RPBE run on D022-TiGa3, (112) surface plane (remark: on (112), C next to Ga, O to Ti) finished: dissociative adsorption barrier of gas-phase CO2 (RPBE) = 0.426 eV, DFT-RPBE energy of side-by-side CO2 dissociation products = 0.21 eV, E_TS for CO2 dissociation in RPBE = 0.43 eV
RPBE run on InGeSb (No. 164), (01-12) surface plane (remark: on (01−12), nearest to Ge) finished: dissociative adsorption barrier of gas-phase CO2 (RPBE) = 1.938 eV, DFT-RPBE energy of side-by-side CO2 dissociation products = 1.65 eV, E_TS for CO2 dissociation in RPBE = 1.94 eV
RPBE run on ruthenium monophosphide (RuP) (No. 62), (011) surface plane (remark: on (011), C nearest to Ru, O to P) finished: dissociative adsorption barrier of gas-phase CO2 (RPBE) = 1.441 eV
RPBE run on Ga2GeTe (No. 122), (102) surface plane (remark: on (102), C next to Ge, O to Ga) finished: dissociative adsorption barrier of gas-phase CO2 (RPBE) = 1.38 eV
RPBE run on tantalum arsenide (TaAs) (No. 109), (001) surface plane (remark: on the Ta side of (001)) finished: dissociative adsorption barrier of gas-phase CO2 (RPBE) = 0.00 eV
RPBE run on LuNiGa2 (No. 63), (010) surface plane (remark: on (010)) finished: dissociative adsorption barrier of gas-phase CO2 (RPBE) = 0.00 eV
RPBE run on CuHgTe2 (No. 122), (103) surface plane (remark: on (103), C next to Cu, O to Te) finished: dissociative adsorption barrier of gas-phase CO2 (RPBE) = 2.708 eV, E_TS for CO2 dissociation in RPBE = 2.71 eV
RPBE run on LaZnAl (No. 12), (001) surface plane (remark: on (001), with the saddle 0.64 eV below the gas) finished: dissociative adsorption barrier of gas-phase CO2 (RPBE) = 0.00 eV
RPBE run on ZrNiZn4 (No. 51), (001) surface plane (remark: on the Ni side of (001), C nearest to Ni, O to Zr) finished: dissociative adsorption barrier of gas-phase CO2 (RPBE) = 0.114 eV
RPBE run on CeZnGe (P63/mmc), (10-14) surface (remark: on (10−14), with the saddle 0.99 eV below the gas) finished: dissociative adsorption barrier of gas-phase CO2 (RPBE) = 0.00 eV
RPBE run on CuSbAs2 (I-42d), (112) surface (remark: on the As side of (112), next to As) finished: dissociative adsorption barrier of gas-phase CO2 (RPBE) = 1.997 eV, DFT-RPBE energy of side-by-side CO2 dissociation products = 1.59 eV, E_TS for CO2 dissociation in RPBE = 2.00 eV